{"formula": "orthorhombic PbCs2Te2", "sg": "Ibam", "case": "biaxially strained by +2.4% in the (001) plane, cell otherwise fixed", "xc": "DFT (PBEsol)", "energy relative to the unstrained structure [meV/atom]": 5.178, "average in-plane normal stress (+ tensile, − compressive) [GPa]": 0.671}